ThCuPO (space group R-3m), neutral missing Cu atom by r2SCAN meta-GGA => change of the net moment by a vacancy 0.00 μB